r²SCAN gives gallium oxide (space group #12) (isostructural with β-Ga2O3, a > c > b, 104° between a and c, [100] tensile strain under uniaxial stress conditions) a transverse strain ε⊥ orthogonal to [010] and the load under an applied tensile strain of 11.2% of -2.5 % and a transverse strain ε⊥ orthogonal to [010] and the load under an applied tensile strain of 12.5% of -2.5 %.

r²SCAN gives RuAl (space group Pm-3m) (in compression along [100], other stresses relaxed) (remark: past the first instability in r2SCAN) a transverse strain ε_[010] under an applied compressive strain of 18% of 7.4 % and a transverse strain ε_[010] under an applied compressive strain of 19% of 8.5 %.

r²SCAN gives Cu (space group Fm-3m) (under a constant hydrostatic pressure of 8 GPa, in tension along [111], other stresses relaxed, stress and strain counted from the hydrostatic state) a lateral strain ε_lat parallel to [11̄0] at 1% axial extension of -0.3 %, a lateral strain ε_lat parallel to [11̄0] at 2.5% axial extension of -0.6 %, a lateral strain ε_lat parallel to [11̄0] at 5% axial extension of -1.1 %, a lateral strain ε_lat parallel to [11̄0] at 7.5% axial extension of -1.6 % and a lateral strain ε_lat parallel to [11̄0] at 10% axial extension of -1.9 %.

r²SCAN gives an ordered alloy with S substituting for 1 of 8 As atoms in gallium arsenide (space group #216) (electrically neutral F4̄3m cell of Ga₈As₇S, tensile test along [111], fully relaxed apart from the imposed strain) a lateral strain ε_lat parallel to [11̄0] at 11.9% axial extension of -1.9 %, a lateral strain ε_lat parallel to [11̄0] at 12.5% axial extension of -1.9 % and a lateral strain ε_lat parallel to [11̄0] at 15% axial extension of -2.1 %.